DFT results

| compound | space group | case | theory | ΔH_sol(Ba) [eV] | enthalpy of dissolution per Ba atom at saturation [eV] | relaxation volume of the Ba solute [Å3] |
|---|---|---|---|---|---|---|
| ScHf3N | Pmn21 | dilute solid solution of barium | r2SCAN | 3.16 | 3.16 | 10.2 |
| CoGe2 | Cmce | dilute solid solution of barium | r2SCAN | 1.84 | 3.73 | 22.4 |